Calculated properties

When LaOI/SbI3 bilayer is calculated with r2SCAN+rVV10 with HSE06 band edges (remark: this method failed a lab check: barrier for holes), the hole barrier from the lower sheet into the upper is 0.535 eV.

When PbBi2Te4 on In2Se3-tet is calculated with r2SCAN+rVV10 with HSE06 band edges (remark: this method failed a lab check: barrier for holes), the hole barrier from the lower sheet into the upper is 0.0934 eV.

We ran r2SCAN+rVV10 with HSE06 band edges on WS2 on ZrSe3 (remark: this method failed a lab check: barrier for holes) and found that its hole barrier from the lower sheet into the upper is 0.0278 eV.

When PtSSe on HfNBr is calculated with r2SCAN+rVV10 with HSE06 band edges (remark: this method failed a lab check: barrier for holes), the hole barrier from the lower sheet into the upper is -1.02 eV.

We ran r2SCAN+rVV10 with HSE06 band edges on GeH on BiBrTe (remark: this method failed a lab check: barrier for holes) and found that its hole barrier from the lower sheet into the upper is -0.827 eV.

We ran r2SCAN+rVV10 with HSE06 band edges on WSi2N4 on PtSe2 (remark: this method failed a lab check: barrier for holes) and found that its hole barrier from the lower sheet into the upper is -0.134 eV.

We ran r2SCAN+rVV10 with HSE06 band edges on HfSe2 on HfS2 (remark: this method failed a lab check: barrier for holes) and found that its hole barrier from the lower sheet into the upper is -0.997 eV.

When PtTe2/GaSe bilayer is calculated with r2SCAN+rVV10 with HSE06 band edges (remark: this method failed a lab check: barrier for holes), the hole barrier from the lower sheet into the upper is -1.79 eV.

When LaOCl/WSi2N4 bilayer is calculated with r2SCAN+rVV10 with HSE06 band edges (remark: this method failed a lab check: barrier for holes), the hole barrier from the lower sheet into the upper is 2.40 eV.

We ran r2SCAN+rVV10 with HSE06 band edges on InOCl/MgAl2S4 bilayer (remark: this method failed a lab check: barrier for holes) and found that its hole barrier from the lower sheet into the upper is 2.81 eV.

When InOCl/InSe bilayer is calculated with r2SCAN+rVV10 with HSE06 band edges (remark: this method failed a lab check: barrier for holes), the hole barrier from the lower sheet into the upper is 2.24 eV.

We ran r2SCAN+rVV10 with HSE06 band edges on YOBr on Mo0.25W0.75Se2 (remark: this method failed a lab check: barrier for holes) and found that its hole barrier from the lower sheet into the upper is 2.70 eV.